DFT results

| Crystal | Symmetry | experiment | Method | Remark | Enthalpy of formation [eV/atom] |
|---|---|---|---|---|---|
| orthorhombic V5Co | Cmmm | - | r2SCAN | - | -0.07 |
| C10H8ClNO2S | P-1 | - | r2SCAN | doubtful: it includes the strain energy of another functional's geometry | -0.13 |
| cubic CrRuFeGa | F-43m | - | LAK | - | 0.11 |
| orthorhombic Co2Pt2Fe | Imm2 | - | r2SCAN | doubtful: it includes the strain energy of another functional's geometry | -0.14 |
| tetragonal Nb2In | I4/mmm | - | RPA@r²SCAN | - | -0.04 |
| NaCl-type molybdenum mononitride | - | MoN (phase not stated): formation enthalpy -70 kJ/mol | WC | doubtful: it includes the strain energy of another functional's geometry | -0.19 |
| orthorhombic carbon dioxide | Pnma | - | rVV10 | - | -1.44 |
| rhombohedral Sc4AgNi2Mg | R-3m | - | r2SCAN | - | -0.24 |
| orthorhombic RuCu6Pd2 | Immm | - | PET-OMat-S (machine-learned potential) | - | 0.05 |
| brownmillerite Sr2In2O5 | Ima2 | - | r2SCAN | - | -2.39 |
| rhombohedral Cd3ZnS2Te2 | R3m | - | WC | - | -0.46 |
| hexagonal ZnGa2HfO6 | P-6m2 | - | r²SCAN+D3(BJ) | - | -2.13 |
| tetragonal Sr6AgIn | I4/mmm | - | r2SCAN | - | -0.20 |
| tetragonal Fe4Cd3Ge | P4/mmm | - | TM | doubtful: it includes the strain energy of another functional's geometry | 0.25 |
| tetragonal Ni2PdAuSn2 | P4/nmm | - | HSE06 | doubtful: it includes the strain energy of another functional's geometry | -0.21 |
| monoclinic Sn2H2Cl4 | P21/c | - | r²SCAN+D3(BJ) | - | -0.68 |